Calculated properties

Mo2N (Pmmn), neutral Mo vacancy (14-fold site), 24-atom cell, N-rich by GGA-PBEsol => formation enthalpy 2.62 eV
tetragonal Pt₆TiY (No. 123), neutral Pt vacancy (V_{Pt}) (next to 8 Pt and 4 Ti), 32-atom supercell, elemental reference states by r²SCAN => formation enthalpy 2.11 eV
trigonal In₃AgPtIrY₃ (No. 143), neutral Ag-on-In antisite defect (Ag_{In}), 27-atom supercell, elemental reference states by GGA-PBEsol => formation enthalpy 0.67 eV
monoclinic ZnSr₂NSb (No. 11), neutral Sb vacancy (V_{Sb}), 30-atom supercell, elemental reference states by HSE (remark: doubtful: it includes the strain energy of another functional's geometry) => formation enthalpy 3.57 eV
Hf3Ta2C5 (C2/m), neutral Hf vacancy (site 1 of 2), 30-atom cell, from the pure elements by HSE (remark: doubtful: it includes the strain energy of another functional's geometry) => formation enthalpy 6.87 eV
Y3Cu9Al2 (C2/m), neutral Cu vacancy (6-fold site), 28-atom cell, from the pure elements by r²SCAN => formation enthalpy 0.88 eV
CsY2F7 (Cmmm), neutral F vacancy (site 2 of 3), 40-atom cell, from the pure elements by N12 (remark: doubtful: it includes the strain energy of another functional's geometry) => formation enthalpy 7.17 eV
orthorhombic AuPt₃La₄ (No. 25), neutral La vacancy (V_{La}) (next to 4 Au and 3 Pt), 32-atom supercell, elemental reference states by HSE (remark: doubtful: it includes the strain energy of another functional's geometry) => formation enthalpy 2.78 eV
tetragonal Ti₃Te₂ (No. 139), neutral Te-on-Ti antisite defect (Te_{Ti}) (9-fold site), in the titanium-rich limit, using a cell of 45 atoms by HSE06+D3(BJ) (remark: doubtful: it includes the strain energy of another functional's geometry) => formation enthalpy 1.39 eV
Ti4CuBi2 (C2/c), neutral Bi vacancy, 28-atom cell, from the pure elements by SOGGA (remark: doubtful: it includes the strain energy of another functional's geometry) => formation enthalpy 3.43 eV
tetragonal Cu₅AuPt₂ (No. 139), neutral Cu vacancy (V_{Cu}) (next to 2 Au, 6 Cu and 4 Pt), 32-atom supercell, elemental reference states by PET-OMat-S (machine-learned potential) => formation enthalpy 1.14 eV
Cs3RbTe2 (P-4m2), neutral Cs vacancy (site 2 of 3), 24-atom cell, from the pure elements by SevenNet-l3i5+D3(BJ) (machine-learned potential) => formation enthalpy 2.02 eV
ScBi3O6 (P21/c), neutral Bi vacancy (6-fold site), 40-atom cell, from the pure elements by HSE (remark: doubtful: it includes the strain energy of another functional's geometry) => formation enthalpy 3.38 eV
tetragonal NiCo₂ScC (No. 123), neutral C-on-Ni antisite defect (C_{Ni}), 30-atom supercell, elemental reference states by HSE (remark: doubtful: it includes the strain energy of another functional's geometry) => formation enthalpy 2.55 eV
tetragonal Sn₃AlLa₁₂ (No. 123), neutral interstitial Ne (Neᵢ), 32-atom supercell, elemental reference states by r2SCAN+SOC (remark: doubtful: it includes the strain energy of another functional's geometry) => formation enthalpy 2.77 eV
tetragonal Al₃In₂PAs₄ (No. 119), neutral In-on-Al antisite defect (In_{Al}) (next to 4 As), 30-atom supercell, elemental reference states by r²SCAN => formation enthalpy 0.55 eV
cubic AlCo₇ (No. 225), neutral interstitial B (Bᵢ), in the aluminum-rich limit, using a cell of 32 atoms by r²SCAN => formation enthalpy 1.42 eV
tetragonal Zr₄GeSi (No. 124), neutral interstitial Kr (Krᵢ), 24-atom supercell, elemental reference states by r2SCAN+SOC (remark: doubtful: it includes the strain energy of another functional's geometry) => formation enthalpy 9.19 eV
orthorhombic Nb₁₂TaSb₃ (No. 47), neutral Sb-on-Nb antisite defect (Sb_{Nb}) (site 2 of 5), 32-atom supercell, elemental reference states by PET-OMat-S (machine-learned potential) => formation enthalpy 1.24 eV
Bi2AsSe (R-3m), neutral Bi vacancy, 28-atom cell, from the pure elements by r²SCAN => formation enthalpy -0.66 eV
CdZn7Se2Te6 (Pmm2), neutral Cu interstitial, 32-atom cell, from the pure elements by r²SCAN => formation enthalpy 2.40 eV
orthorhombic Al₃PAsSb (No. 20), neutral Sb vacancy (V_{Sb}), 24-atom supercell, elemental reference states by LAK (remark: doubtful: it includes the strain energy of another functional's geometry) => formation enthalpy 3.57 eV
Ca5Bi3 (P63/mcm), neutral Ca vacancy (3-fold site), 32-atom cell, Ca-rich by r2SCAN+SOC (remark: doubtful: it includes the strain energy of another functional's geometry) => formation enthalpy 1.33 eV
SrAu2AgZn2 (P-3m1), neutral Au-on-Ag antisite, 36-atom cell, from the pure elements by PET-OMat-S (machine-learned potential) => formation enthalpy -0.19 eV